We ran r2SCAN on B2Ca7 [C2/m, monoclinic] and found that its density is 1.72 g/cm³, its energy above competing phases is 45 meV/atom, its cohesive energy is 3.08 eV/atom and its states at Fermi level is 0.98 per eV per atom.
We ran r2SCAN on Ag2NbO3 [Pma2] and found that its formation energy is -1.70 eV per atom.